First-principles data

compound & space group & case & method & remark & result \\
\hline
Tl$_{2}$CrCl$_{3}$F & Cmmm & - & r2SCAN+U+rVV10 & - & effective mass of electrons 0.36 mₑ \\
moskvinite KNa$_{2}$YSi$_{6}$O$_{15}$ & - & substitutional Al impurity at the Si site (AlSi), Wyckoff position 16j (0.17, 0.15, 0.47), chemical potential limit giving the lowest defect formation energy & r2SCAN with HSE06 band edges & - & formation energy (E$_{F}$ = E$_{g}$/2) 0.63 eV \\
Ti$_{2}$Mn$_{2}$Ir$_{2}$GaAl & C222 & - & DFT-r2SCAN & - & V$_{zz}$ at the Mn nucleus -0.47 ×10²¹ V/m²; abs(C$_{Q}$) for Mn 3.79 MHz; frequency of the uppermost Mn NQR line 1.13 MHz; V$_{zz}$ at the Ir nucleus -2.50 ×10²¹ V/m²; electric field gradient asymmetry η at the iridium nucleus 0.40 \\
Tl$_{2}$CuCo$_{3}$F$_{12}$ & P1 & - & r2SCAN+U shifted to the HSE06 gap & - & refractive index at 589 nm 1.40 \\
BaSrTe$_{4}$ & P4/nbm & - & r2SCAN+SOC & The undoped crystal's own electrons and holes change the coefficient by 10 μV/K or more up to 10¹⁸ per cm³ at 600 K and up to 10¹⁹ at 900 K, and the second set's often at heavier doping and lower temperature too. Those values hang on the gap, and on giving electrons and holes the same relaxation time. r2SCAN usually makes a gap too narrow. HSE06 gives these bands a gap of 0.94 eV & 300 K thermoelectric power (TEP) without doping -15 μV K⁻¹ \\
boron arsenide (110) [F$\bar{4}$3m] covered by bismuth scandate (010) [Cc] & - & - & r2SCAN+rVV10 & - & interface dipole barrier -1.75 eV \\
LaRh$_{3}$/germanium(100) interface & - & - & DFT-r2SCAN & - & interfacial energy γ -0.82 J/m² \\
AlInAs$_{2}$(001) [P$\bar{4}$m2] [zincblende (100)]/zinc tin arsenide (100) [I$\bar{4}$2d] interface, lattice match 3 & - & - & DFT-HSE06 & not checked against measurements & ΔE$_{v}$ (AlInAs$_{2}$ relative to ZnSnAs$_{2}$) -0.29 eV; ΔE$_{c}$ (AlInAs$_{2}$ relative to ZnSnAs$_{2}$) 0.47 eV \\
AuHf$_{3}$N$_{2}$ & P6$_{3}$/mmc & 197Au Mössbauer spectrum & DFT-r2SCAN & - & quadrupole splitting ΔE$_{Q}$ of Au -5.39 mm/s; V$_{zz}$ at the Au nucleus -50.8 ×10²¹ V/m²; electric field gradient asymmetry η at the gold nucleus 0.00 \\
Au2Sb3Xe2F19 & P-1 & - & r2SCAN+rVV10 shifted to the HSE06 gap & - & linear absorption coefficient (direct transitions, 589 nm) 0.00 per μm; ideal solar cell efficiency η (thickness L = 0.5 μm, direct absorption) 13.4 % \\
bismuth(0001)/silica(111) (α-cristobalite structure) interface & - & - & r2SCAN+rVV10 with HSE06 band edges & - & electron barrier height 2.50 eV \\
W$_{2}$RhIr$_{2}$B$_{5}$ & Imm2 & - & DFT-r2SCAN & - & abs(C$_{Q}$) for Ir 253 MHz; frequency of the uppermost Ir NQR line 131 MHz \\
Ba$_{2}$LaRu$_{0.5}$Bi$_{0.5}$O$_{6}$ & P$\bar{1}$ & random substitutional alloy & DFT-r2SCAN & - & net spin magnetic moment per atom 0.00 Bohr magnetons per atom; excess volume relative to Vegard's law 0.0 % \\
La on CdZnTe2(001) & - & - & DFT-r2SCAN & - & interfacial energy γ -2.92 J/m² \\
Ba$_{4}$AsP & P4/mmm & - & r2SCAN+rVV10 & - & ΔE$_{hull}$ 12 meV atom⁻¹; E$_{coh}$ per atom 3.68 eV per atom; electronic density of states at the Fermi level N(E$_{F}$) 0.45 per eV per atom; γ$_{bare}$ 6.36 mJ/(mol K²); ρ 4.74 g/cc \\
Sr2PuBr6 & C2/m & - & r2SCAN+rVV10 shifted to the HSE06 gap & - & energy at which direct absorption first reaches 10 per micrometre 2.05 eV \\
rhombohedral perovskite LaAlO$_{3}$ & - & substitutional N impurity at the O site adjacent to a vacant O site (NO–VO) & DFT-r2SCAN & - & metastable E(4+/3+) - E$_{VBM}$ 0.05 eV \\
zirconia(101) [P4$_{2}$/nmc] covered by Co$_{2}$Al$_{9}$(101) [P2$_{1}$/c] & - & - & r2SCAN+rVV10 & this method failed a lab check: work of separation & work of interfacial separation 1.29 J/m² \\
Na$_{2}$In$_{2}$IrO$_{6}$ & C2/m & - & r2SCAN shifted to the HSE06 gap & - & linear absorption coefficient (direct transitions, 589 nm) 38 per μm \\
C$_{18}$H$_{10}$O$_{4}$ & P$\bar{1}$ & - & r2SCAN+rVV10 shifted to the HSE06 gap & - & refractive index at 589 nm 3.10 \\
MgInF6 & Fm-3m & - & DFT-r2SCAN & - & magnon stiffness constant D 542 meV Å²; exchange stiffness A 1.7 pJ/m \\
ZnO & P63mc & holes & HSE06+SOC & - & Seebeck coefficient α for a doping density of 1e+18/cm³ at 300 K 647 μV K⁻¹; Seebeck coefficient α for a doping density of 1e+19/cm³ at 300 K 449 μV K⁻¹; Seebeck coefficient α for a doping density of 1e+20/cm³ at 300 K 256 μV K⁻¹; Seebeck coefficient α for a doping density of 1e+21/cm³ at 300 K 95 μV K⁻¹ \\
CaIrZn$_{4}$ & Pmma & - & DFT-r2SCAN & - & abs(C$_{Q}$) for Ir 268 MHz; frequency of the uppermost Ir NQR line 135 MHz \\
KLiZrSe$_{3}$ & P2$_{1}$/m & - & r2SCAN+rVV10 shifted to the HSE06 gap & - & linear absorption coefficient (direct transitions, 589 nm) 4.2 per μm; ideal solar cell efficiency η (thickness L = 0.5 μm, direct absorption) 21.5 % \\
Mn2Pd2PtAu2 & C2/m & - & r2SCAN+SOC & - & m$_{L}$(Mn) with the spin axis along [1 0 −0.14] 0.016 Bohr magnetons; m$_{L}$(Pd) with the spin axis along [1 0 −0.14] 0.001 Bohr magnetons; m$_{L}$(Pt) with the spin axis along [1 0 −0.14] 0.003 Bohr magnetons; m$_{L}$(Au) with the spin axis along [1 0 −0.14] 0.010 Bohr magnetons; Mn orbital magnetic moment (spin quantization axis along b) 0.020 Bohr magnetons \\
AgGaSeS & Cc & - & DFT-r2SCAN & - & Se a-axis RMS displacement at 298 K 0.111 angstrom; rms vibrational amplitude of Se in the b direction at 298 K 0.111 angstrom; rms vibrational amplitude of selenium in the c direction at 298 K 0.134 angstrom; S a-axis RMS displacement at 298 K 0.113 angstrom; rms vibrational amplitude of S in the b direction at 298 K 0.113 angstrom; rms vibrational amplitude of sulfur in the c direction at 298 K 0.104 angstrom \\
ScAu & Cmcm & - & DFT-r2SCAN & - & abs(C$_{Q}$) for Au 348 MHz; frequency of the uppermost Au NQR line 174 MHz \\
Ti12IrIn3 & P4/mmm & - & DFT-r2SCAN & - & V$_{zz}$ at the Ir nucleus 21.7 ×10²¹ V/m²; electric field gradient asymmetry η at the iridium nucleus 0.00; abs(C$_{Q}$) for Ir 428 MHz; frequency of the uppermost Ir NQR line 214 MHz \\
anti-Th3P4-type Pr$_{4}$Bi$_{3}$ & - & - & r2SCAN+rVV10 & - & V$_{zz}$ at the Bi nucleus 17.1 ×10²¹ V/m²; electric field gradient asymmetry η at the bismuth nucleus 0.00; abs(C$_{Q}$) for Bi 175 MHz; frequency of the uppermost Bi NQR line 29.1 MHz \\
Sc6MnP2 & P-62m & - & DFT-r2SCAN & - & mean spins by Hirshfeld partitioning (Mn) 2.99 μB \\
ZrTi2Au & Ama2 & - & DFT-r2SCAN & - & abs(C$_{Q}$) for Au 19.3 MHz; frequency of the uppermost Au NQR line 10.1 MHz \\
TaNb6Ir & Cmmm & 193Ir Mössbauer spectrum & DFT-r2SCAN & - & quadrupole splitting ΔE$_{Q}$ of Ir -0.15 mm/s; V$_{zz}$ at the Ir nucleus -0.87 ×10²¹ V/m²; electric field gradient asymmetry η at the iridium nucleus 0.70 \\